Relaxed structures from a DFT study of the step CoCp(CO)2 → Co(C5H5)(CO)* + CO* on bare Ir(111)

They can include metastable forms, forms that only their symmetry keeps from distorting, and reference structures, such as a clean host or a free molecule. Many lattices were held, and may come from another functional. Learned potentials proposed many of the starting structures, and made any amorphous part.

A slab (7 C, 1 Co, 5 H, 64 Ir and 2 O atoms), relaxed in r2SCAN+rVV10 with the first 32 atoms held:
79
Lattice="10.8437 0 0 -5.4218 9.3909 0 0 0 21" pbc="T T F"
Ir 0 1.565 4.75
Ir 2.711 1.565 4.75
Ir 5.422 1.565 4.75
Ir 8.133 1.565 4.75
Ir -1.355 3.913 4.75
Ir 1.355 3.913 4.75
Ir 4.066 3.913 4.75
Ir 6.777 3.913 4.75
Ir -2.711 6.261 4.75
Ir 0 6.261 4.75
Ir 2.711 6.261 4.75
Ir 5.422 6.261 4.75
Ir -4.066 8.608 4.75
Ir -1.355 8.608 4.75
Ir 1.355 8.608 4.75
Ir 4.066 8.608 4.75
Ir 1.355 0.783 6.963
Ir 4.066 0.783 6.963
Ir 6.777 0.783 6.963
Ir 9.488 0.783 6.963
Ir 0 3.13 6.963
Ir 2.711 3.13 6.963
Ir 5.422 3.13 6.963
Ir 8.133 3.13 6.963
Ir -1.356 5.478 6.963
Ir 1.355 5.478 6.963
Ir 4.066 5.478 6.963
Ir 6.777 5.478 6.963
Ir -2.711 7.826 6.963
Ir 0 7.826 6.963
Ir 2.711 7.826 6.963
Ir 5.422 7.826 6.963
Ir 0.009 0.001 9.149
Ir 5.425 4.684 9.149
Ir -4.061 7.039 9.146
Ir 4.063 7.031 9.147
Ir 2.714 9.384 9.148
Ir 2.717 0.018 9.181
Ir 5.421 0 9.154
Ir -1.339 2.347 9.151
Ir 6.773 2.338 9.155
Ir 1.367 2.35 9.179
Ir 4.068 2.351 9.158
Ir -2.699 4.692 9.152
Ir 0.011 4.686 9.162
Ir 2.709 4.678 9.172
Ir -1.351 7.033 9.159
Ir 1.359 7.027 9.153
Ir -0.047 1.521 11.326
Ir 5.442 1.547 11.345
Ir 8.128 1.557 11.335
Ir 4.065 3.913 11.348
Ir 6.783 3.903 11.329
Ir 5.414 6.245 11.325
Ir -2.752 6.27 11.334
Ir 2.731 6.292 11.334
Ir -4.087 8.577 11.325
Ir -1.341 8.583 11.337
Ir 1.355 8.603 11.342
Ir 4.062 8.597 11.335
Ir -1.396 3.89 11.406
Ir -0.004 6.289 11.406
Ir 2.703 1.521 11.52
Ir 1.388 3.907 11.51
C -0.04 4.691 12.812
C 2.193 1.435 13.421
Co 3.079 3.127 13.464
H 4.865 5.336 13.947
O -0.154 4.75 14
O 1.647 0.745 14.202
C 4.238 4.592 14.418
H 2.234 5.592 14.495
H 5.627 2.858 14.679
C 2.854 4.737 14.729
C 4.647 3.291 14.828
C 3.524 2.652 15.423
C 2.411 3.541 15.361
H 1.4 3.331 15.677
H 3.503 1.64 15.802

A slab (7 C, 1 Co, 5 H, 64 Ir and 2 O atoms), relaxed in rev-vdW-DF2 with the first 32 atoms held:
79
Lattice="10.8437 0 0 -5.4218 9.3909 0 0 0 21" pbc="T T F"
Ir 0 1.565 4.75
Ir 2.711 1.565 4.75
Ir 5.422 1.565 4.75
Ir 8.133 1.565 4.75
Ir -1.355 3.913 4.75
Ir 1.355 3.913 4.75
Ir 4.066 3.913 4.75
Ir 6.777 3.913 4.75
Ir -2.711 6.261 4.75
Ir 0 6.261 4.75
Ir 2.711 6.261 4.75
Ir 5.422 6.261 4.75
Ir -4.066 8.608 4.75
Ir -1.355 8.608 4.75
Ir 1.355 8.608 4.75
Ir 4.066 8.608 4.75
Ir 1.355 0.783 6.963
Ir 4.066 0.783 6.963
Ir 6.777 0.783 6.963
Ir 9.488 0.783 6.963
Ir 0 3.13 6.963
Ir 2.711 3.13 6.963
Ir 5.422 3.13 6.963
Ir 8.133 3.13 6.963
Ir -1.356 5.478 6.963
Ir 1.355 5.478 6.963
Ir 4.066 5.478 6.963
Ir 6.777 5.478 6.963
Ir -2.711 7.826 6.963
Ir 0 7.826 6.963
Ir 2.711 7.826 6.963
Ir 5.422 7.826 6.963
Ir 0.007 0 9.164
Ir 2.716 0.017 9.195
Ir 5.421 0 9.169
Ir -1.342 2.347 9.167
Ir 6.773 2.339 9.17
Ir 1.367 2.351 9.198
Ir 4.067 2.35 9.174
Ir -2.699 4.692 9.167
Ir 0.012 4.686 9.18
Ir 2.708 4.68 9.188
Ir 5.425 4.686 9.163
Ir -4.061 7.04 9.161
Ir -1.35 7.034 9.175
Ir 1.358 7.029 9.169
Ir 4.063 7.034 9.163
Ir 2.713 9.385 9.164
Ir -0.044 1.524 11.356
Ir 5.438 1.549 11.375
Ir 8.127 1.558 11.364
Ir -1.396 3.89 11.433
Ir 4.067 3.916 11.372
Ir 6.781 3.904 11.357
Ir 5.414 6.247 11.354
Ir -2.751 6.271 11.363
Ir -0.006 6.29 11.434
Ir 2.727 6.291 11.363
Ir -4.088 8.579 11.353
Ir -1.343 8.586 11.366
Ir 1.353 8.605 11.371
Ir 4.061 8.599 11.365
Ir 2.701 1.524 11.541
Ir 1.387 3.906 11.542
C -0.06 4.701 12.855
C 2.217 1.426 13.471
Co 3.086 3.121 13.5
H 4.873 5.362 13.973
O -0.166 4.754 14.052
O 1.69 0.706 14.252
C 4.248 4.607 14.449
H 2.231 5.607 14.541
H 5.662 2.879 14.717
C 2.859 4.747 14.769
C 4.67 3.307 14.865
C 2.425 3.545 15.41
C 3.55 2.66 15.47
H 1.411 3.331 15.741
H 3.538 1.644 15.861

A slab (7 C, 1 Co, 5 H, 64 Ir and 2 O atoms), relaxed in PBEsol with the first 32 atoms held:
79
Lattice="10.8437 0 0 -5.4218 9.3909 0 0 0 21" pbc="T T F"
Ir 0 1.565 4.75
Ir 2.711 1.565 4.75
Ir 5.422 1.565 4.75
Ir 8.133 1.565 4.75
Ir -1.355 3.913 4.75
Ir 1.355 3.913 4.75
Ir 4.066 3.913 4.75
Ir 6.777 3.913 4.75
Ir -2.711 6.261 4.75
Ir 0 6.261 4.75
Ir 2.711 6.261 4.75
Ir 5.422 6.261 4.75
Ir -4.066 8.608 4.75
Ir -1.355 8.608 4.75
Ir 1.355 8.608 4.75
Ir 4.066 8.608 4.75
Ir 1.355 0.783 6.963
Ir 4.066 0.783 6.963
Ir 6.777 0.783 6.963
Ir 9.488 0.783 6.963
Ir 0 3.13 6.963
Ir 2.711 3.13 6.963
Ir 5.422 3.13 6.963
Ir 8.133 3.13 6.963
Ir -1.356 5.478 6.963
Ir 1.355 5.478 6.963
Ir 4.066 5.478 6.963
Ir 6.777 5.478 6.963
Ir -2.711 7.826 6.963
Ir 0 7.826 6.963
Ir 2.711 7.826 6.963
Ir 5.422 7.826 6.963
Ir 0.007 0.001 9.135
Ir 5.42 0.001 9.141
Ir -1.341 2.347 9.138
Ir 6.772 2.339 9.141
Ir 4.067 2.352 9.146
Ir -2.7 4.693 9.138
Ir 0.012 4.685 9.149
Ir 5.424 4.685 9.136
Ir -4.062 7.041 9.132
Ir -1.352 7.034 9.145
Ir 1.359 7.029 9.14
Ir 4.063 7.033 9.134
Ir 2.713 9.385 9.135
Ir 2.716 0.017 9.164
Ir 1.366 2.35 9.169
Ir 2.709 4.68 9.161
Ir -0.047 1.52 11.304
Ir 5.441 1.548 11.319
Ir 8.128 1.559 11.309
Ir 4.068 3.917 11.325
Ir 6.784 3.904 11.303
Ir 5.415 6.248 11.299
Ir -2.753 6.272 11.307
Ir 2.731 6.295 11.31
Ir -4.088 8.578 11.3
Ir -1.341 8.585 11.31
Ir 1.354 8.604 11.315
Ir 4.062 8.599 11.308
Ir -1.396 3.89 11.374
Ir -0.005 6.291 11.374
Ir 2.7 1.524 11.476
Ir 1.39 3.906 11.475
C -0.056 4.705 12.767
C 2.219 1.412 13.394
Co 3.071 3.099 13.426
H 4.844 5.327 13.876
O -0.159 4.757 13.963
O 1.7 0.683 14.17
C 4.214 4.575 14.356
H 2.195 5.574 14.425
H 5.624 2.847 14.639
C 2.824 4.716 14.664
C 4.631 3.277 14.78
C 2.386 3.519 15.305
C 3.506 2.633 15.375
H 1.366 3.308 15.627
H 3.488 1.616 15.768
